With DFT-r2SCAN, we obtain for HfIrGe (hafnium iridium germanide) (P-62m) a hyperbolic bandwidth of 0.61 eV and an interband ε_2 averaged over 800–2500 nm of 8.3.
Calculations on Na2LaScTe4 (sodium lanthanum scandium telluride) (P2/m) with r²SCAN+rVV10 shifted to the HSE06 gap yield a long-wavelength index of refraction of 2.69, a high-frequency dielectric constant ε_∞ of 7.24, a refractive index at 589 nm of 3.21, a long-wavelength birefringence of 0.212, a birefringence value (Δn) at λ = 589 nm of 0.481 and a lowest photon energy with direct absorption coefficient α_dir ≥ 1 μm⁻¹ of 2.34 eV.
Calculations on ZrTiTe4 (zirconium titanium telluride) (C2/m) with r²SCAN+rVV10 yield an electronic density of states at the Fermi level N(E_F) of 0.32 per eV per atom.
With DFT-r2SCAN, we obtain for Zr4PN2S (P-6m2) a calculated energy band gap of 0.00 eV.
Calculations on Mg3Zr2TiN6 (magnesium zirconium titanium nitride) (C2/m) with DFT-r2SCAN yield a CBM effective mass of 0.47 m_e.
With r²SCAN+rVV10, we obtain for K2NbBr6 (potassium niobium bromide) (I4/mmm) a CBM effective mass of 1.40 m_e.
With DFT-r2SCAN, we obtain for Pd2PtP (palladium platinum phosphide) (Pnma) an EFG V_zz (P) of 1.69 ×10²¹ V/m² and a P quadrupolar asymmetry parameter η_Q of 0.87.
With r²SCAN+U, we obtain for MnZrTaO6 (manganese zirconium tantalum oxide) (P4_2nm) an average spin moment per Mn atom including induced moments of 4 μB.
Calculations on Sc2Zr3NbN6 (scandium zirconium niobium nitride) (C2/m) with DFT-r2SCAN yield a worst-axis ρ_0λ of 21.4 ×10⁻¹⁶ Ω m².
With DFT-HSE06, we obtain for Fe2HBr8 (C2/m) a magnitude of the largest Fe magnetic moment within atomic spheres of 3.81 μB and a magnitude of the largest Br magnetic moment within atomic spheres of 0.13 μB.
With r²SCAN+rVV10, we obtain for MgSe (magnesium selenide) (R3m) an electron density-of-states effective mass of 0.22 m_e, an electron effective density of states (Nc) at room temperature of 2.5e+18 cm⁻³, a splitting between the lowest and second-lowest conduction bands of 1.36 eV, an effective mass of holes of 1.6 m_e, a hole DOS effective mass of 2.3 m_e and a VB effective density of states at room temperature of 8.9e+19 cm⁻³.
Calculations on PuZrF6 (Fm-3m) with DFT-HSE06 yield a calculated energy band gap of 0.66 eV.
Calculations on C22H22MnN8O6S2 (P-1) with r²SCAN+rVV10 yield a CBM effective mass of 12.00 m_e.
Calculations on CoSnGe (F-43m) with DFT-r2SCAN yield a shear modulus of 35.4 GPa, a modulus of elasticity of 96.8 GPa, a Poisson ratio (ν) of 0.37, a ρ of 8.13 g cm⁻³, a bulk modulus B of 120 GPa and an elastic anisotropy index Aᵁ of 0.21.
With DFT-r2SCAN, we obtain for Ag5Pb2O6 (silver lead oxide) (P-31m) a worst-axis ρ_0λ of 78.5 ×10⁻¹⁶ Ω m².
With r²SCAN+rVV10, we obtain for Lu2SeS2 (Immm) a formation enthalpy of -2.25 eV atom⁻¹.
With r²SCAN+rVV10, we obtain for PtTe (platinum telluride) (P4_2/mmc) an interband ε_2 at 3 eV of 14 and an interband ε_2 at 5 eV of 7.6.
Calculations on TlFeBr4 (Pnna) with r²SCAN+U+rVV10 yield a CBM effective mass of 17.00 m_e.
With r²SCAN+rVV10, we obtain for RbCrGeSe3 (P21/m) an energy above the convex hull of 21 meV per atom, a cohesive energy of 3.65 eV atom⁻¹ and a ρ of 4.73 g cm⁻³.
Calculations on BaLa2NbN4 (barium lanthanum niobium nitride) (Cmcm) with DFT-r2SCAN yield a 5d-projected local density of states at the Fermi level per eV per barium atom of 0.68, a 5d-projected local density of states at the Fermi level per eV per lanthanum atom of 0.63, a 4f-projected local density of states at the Fermi level per eV per lanthanum atom of 0.069, a 4d-projected local density of states at the Fermi level per eV per niobium atom of 0.51 and a 2p-projected local density of states at the Fermi level per eV per nitrogen atom of 0.063.
With DFT-r2SCAN, we obtain for Pa2CTe2 (C2/m) an atomic volume of 25.2 Å^3/atom.
Calculations on the Sc-Ir-Pd-Ag compound Sc4IrPd2Ag (R-3m) with DFT-r2SCAN yield a shear modulus of 45.4 GPa, a modulus of elasticity of 121 GPa, a Poisson ratio (ν) of 0.33, a ρ of 7.98 g cm⁻³, a bulk modulus B of 121 GPa and an elastic anisotropy index Aᵁ of 0.05.
With r²SCAN+U, we obtain for KSrCrF6 (potassium strontium chromium fluoride) (P-31c) an EFG V_zz (K) of 0.93 ×10²¹ V/m², a K quadrupolar asymmetry parameter η_Q of 0.00, a K quadrupolar coupling constant C_Q (absolute value) of 1.36 MHz, a K NQR frequency ν_NQR (highest line) of 0.679 MHz, an EFG V_zz (Sr) of 8.67 ×10²¹ V/m² and a Sr quadrupolar asymmetry parameter η_Q of 0.00.
With r²SCAN+rVV10, we obtain for TlLaOSe (C2/m) a formation enthalpy of -2.27 eV atom⁻¹.
With DFT-HSE06, we obtain for PbMnCl5 (lead manganese chloride) (C2/c) a calculated energy band gap of 2.04 eV.
With DFT-r2SCAN, we obtain for the La-Ag-Au compound La3Ag2Au9 (Immm) a formation enthalpy of -0.62 eV atom⁻¹.
With DFT-r2SCAN, we obtain for the Ru-Ga-Sn compound Ru2GaSn (P4/mmm) a CIE 1976 lightness of 74, a CIE a* of -8, a b* (CIELAB color) of 2 and a chroma in the CIE L*a*b* colour space of 8.
With r²SCAN+rVV10, we obtain for C16H12N6Pd (P2_1/c) a 1s-projected electron count per H site in the occupied bands of 0.7 and an occupied H 1s band center relative to the valence band maximum of -6.47 eV.
Calculations on C18H14O4S3 (P2_1) with r²SCAN+rVV10 yield a 3p-projected electron count per S site in the occupied bands of 2.4 and an occupied S 3p band center relative to the valence band maximum of -4.96 eV.
Calculations on Rb3NaCe3Se8 (rubidium sodium cerium selenide) (R-3m) with r²SCAN+rVV10 yield a splitting of the top two valence bands of 0.02 eV.
With r²SCAN+rVV10, we obtain for Rb3Tl2PaSe6 (rubidium thallium protactinium selenide) (C2/m) an atomic volume of 31.7 Å^3/atom.
With r²SCAN+U+rVV10, we obtain for belloite (Cu(OH)Cl) a formation enthalpy of -0.93 eV atom⁻¹.